Simulation summary

vdW-DF-cx predicts that SrCu (P63/mmc) has a bulk modulus of 32 GPa.
DFT (LDA) predicts that NiAs-type IrSn (P63/mmc) (+0.75% biaxial strain in the (11-20) plane) has a density of states within about 0.2 eV of the Fermi level of 0.392 states/eV per atom, a mean Fermi velocity of 7.774 10⁵ m/s, an energy relative to the unstrained cell of 1.242 meV/atom and a mean in-plane stress, positive in tension of 1.260 GPa.
HSE06+D3(BJ) predicts that monoclinic ordered Hf<sub>0.5</sub>Zr<sub>0.5</sub>VSe<sub>4</sub> (P2/m) (at 1 gigapascals) has a largest spin moment on one atom of 1.621 μB.
PET-OMat-S (machine-learned potential) gives cubic V<sub>6</sub>RuCo (Pm-3) (+1% axial strain in the [001] direction) a volume of 13.2 Å³ per atom.
hybrid DFT (HSE06) predicts that trigonal CaRhO<sub>6</sub>Br (P312) (under biaxial strain of -1.2% in the (0001) plane) has a calculated smallest direct gap of 2.922 eV, an energy relative to the unstrained cell of 4.471 meV/atom and a mean in-plane stress, positive in tension of -4.592 GPa.
PET-OMat-S (machine-learned potential) predicts that trigonal ordered Hg<sub>0.5</sub>Zn<sub>0.5</sub>Se<sub>0.875</sub>Te<sub>0.125</sub> (P3m1) (remark: without LO-TO splitting) has a top optical phonon of 214 cm⁻¹.
DFT (r2SCAN) predicts that monoclinic PdSn<sub>3</sub>P<sub>4</sub> (Pc) has an energy of formation of -0.06 eV per atom.
PET-MAD-S 1.6 (machine-learned potential) gives CaAlF6 (Fm-3m) a shear modulus (Hill average) of 22.76 GPa, a Young's modulus (Hill average) of 61.11 GPa, an elastic constant C11 of 160.1 GPa, an elastic constant C12 of 16.87 GPa, an elastic constant C44 of 7.83 GPa and a Poisson's ratio (Hill average) of 0.342.
DFT-PBEsol gives triclinic Ba<sub>4</sub>Cu<sub>2</sub>Au (P-1) (chemically ordered, P-1) an energy of formation of -0.14 eV per atom.
MACE-MPA-0 (machine-learned potential) predicts that Au7Ag2In2 (Immm) has a volume of 19.7 Å³ per atom.
DFT (r2SCAN) gives orthorhombic LaZr<sub>2</sub>Ge (Cmcm) an energy of formation of -0.55 eV per atom.
DFT (r2SCAN) gives TcPdO4 (P21/c) (+3% biaxial strain in the (001) plane) a calculated band gap of 0.00 eV.